GGA-PBE gives PbTi2Si (Pmn2_1) a DOS within ~0.2 eV of EF of 0.575 states/eV per atom.
GGA-PBEsol gives AlNiY2O6 (R-3) (-1% biaxial strain in the (0001) plane) a DOS within ~0.2 eV of EF of 0.336 states/eV per atom, a near-EF spin polarization of 100 %, a largest atomic spin magnetic moment of 0.735 μB, an energy difference ΔE with respect to the unstrained lattice of 2.872 meV/atom and a mean biaxial stress (tension positive) of -4.278 GPa.